Calculated properties

Crystal  Symmetry  Method  Remark  ħω_p,c [eV]  c-axis resistivity–mean free path product [10⁻¹⁶ Ω m²]
CHf2S  #160  DFT (r2SCAN)  doubtful  1.257  138.6
Cd2InN  #166  DFT (r2SCAN)  doubtful  3.678  20.57